DFT results

| crystal | symmetry | case | theory | surface energy [J/m²] |
|---|---|---|---|---|
| ordered PtGe0.5Si0.5 (100) | Pmn2_1, orthorhombic | 7.3 Å film | PBE | 1.22 |